rVV10 predicts that La2CCl2 (No. 164) has a hole effective mass (harmonic mean over directions) of 2.074 m0, a Hill shear modulus of 18.64 GPa, an E_Hill of 47.85 GPa, an elastic constant C11 of 91.81 GPa and an elastic constant C12 of 37.47 GPa.
SevenNet-l3i5 (machine-learned potential) predicts that InGa3SbAs3 (Amm2) has a V/N of 26.6 Å³ per atom.
DFT (PBEsol) predicts that Ni9Ga2Ge (P-3m1) has a B_0 of 211 GPa.
DFT (PBEsol) predicts that ScGaAl2N4 (No. 156) (under uniaxial strain of -1.5% in the [0001] direction) has a V/N of 11.5 Å³ per atom.
DFT (r2SCAN) gives ScInW2N6 (Pm) an ε_∞ (isotropic average) of 7.428 and a direction-averaged n(0) of 2.725.
hybrid DFT (HSE06) gives MoNiCu (I4mm) a B_0 of 207 GPa.
DFT (r2SCAN) gives AgCdVSO3 (P1) a calculated E_gap of 2.16 eV.
DFT (r2SCAN) gives Mg2Sn2Se3Te (Cm) (-1% biaxial strain in the (100) plane) a total energy per atom referenced to zero strain of 1.160 meV atom⁻¹ and an average in-plane stress (σ_xx + σ_yy)/2 (tensile > 0) of -0.730 GPa.